Calculated properties

Q: What does GLLB-SC give for wurtzite zinc monosulfide [P63mc, hexagonal]?
A: The calculated bandgap energy is 3.6 eV.
Experiment gives it a band gap of 3.91 eV (2H, 2 K, gap at Gamma).

Task: estimate the DFT-PBEsol result for the (11-20) surface of YScSe2 [R3m] (9.6 Å film).
Answer: work function φ 3.2 eV

Task: estimate the Stillinger-Weber (force field) result for trigonal Cd5ZnS2Se4 [P31m, trigonal].
Answer: mean atomic volume 26 Å³/atom

Task: estimate the rVV10 result for a freestanding sheet of trigonal triniobium octabromide [P-3m1, trigonal] (thickness of 2 layers).
Answer: work function φ 4.6 eV

Task: estimate the hybrid DFT (HSE06) result for a (100)-oriented slab of CaAu2GaAl intermetallic (≈8 Å thick, Al → Zn substitution at the outermost Al sites).
Answer: work function φ 3.7 eV

Task: estimate the HLE17 result for monoclinic vanadium molybdenum boride V3Mo3B4 [C2, monoclinic].
Answer: near-Fermi-level density of states (DOS, window half-width ≈ 0.4 eV) 0.494 states/eV per atom

Q: What does DFT-PBEsol give for a neutral S vacancy (site 1 of 2) in Cd4S3Te [P-4m2] (32-atom cell, from the pure elements)?
A: The defect formation enthalpy ΔH_f is 2.8 eV.

Q: What does DFT (r2SCAN) give for a neutral Mo vacancy (VMo) in hexagonal hafnium zirconium molybdenum nitride HfZrMoN3 [P-6m2, hexagonal] (48-atom cell, chemical potentials of the pure elements)?
A: The defect formation enthalpy ΔH_f is 0.1 eV.

Task: estimate the HSE12 result for the tetragonal zirconium copper arsenide Zr4CuAs(1 0 1) surface [P4/mcc, tetragonal] (slab thickness = 8.3 Å).
Answer: near-Fermi-level density of states (DOS, window half-width ≈ 0.2 eV) 0.518 states/eV per atom

Q: What does OFR2 give for orthorhombic Ta3MnIr4 intermetallic [Cmmm, orthorhombic]?
A: The near-Fermi-level density of states (DOS, window half-width ≈ 0.4 eV) is 0.591 states/eV per atom, the degree of spin polarisation around E_F is 2.59 % and the largest atomic spin magnetic moment is 2.292 μB.

Task: estimate the PBEsol+DMFT result for tetragonal Ti8Ag4Al19Fe intermetallic [I4/mmm, tetragonal].
Answer: maximum long-time d-shell magnetic moment in the paramagnetic phase 1.910 μB and instantaneous d-shell moment (maximum over sites) 2.334 μB

Q: What does DFT (r2SCAN) give for Te at the P position (TeP) in NaCl-type scandium monophosphide (1/27 substitution)?
A: The substitutional energy is 0.5 eV.

Task: estimate the DFT-PBEsol result for a neutral Ge antisite on the Te site (GeTe) (next to 3 Sb) in a sheet of GST-124 (28-atom cell, chemical potentials of the pure elements).
Answer: defect formation enthalpy ΔH_f 1.2 eV

Task: estimate the PBEsol+D3 result for In3Sn3GaBi [Pmm2] (remark: doubtful: it includes the strain energy of another functional's geometry).
Answer: heat of formation 0.0 eV/atom

Q: What does DFT (r2SCAN) give for orthorhombic sodium iron bromide Na2FeBr4 [Cmmm, orthorhombic]?
A: The length of lattice vector a is 8.547 Å, the lattice constant b is 11.55 Å and the cell parameter along the c axis is 3.997 Å.

Q: What does SevenNet-0 (machine-learned potential) give for a neutral Mn vacancy (VMn) in cubic MnRhNiGa intermetallic [F-43m, cubic] (32-atom cell, chemical potentials of the pure elements)?
A: The defect formation enthalpy ΔH_f is 1.3 eV.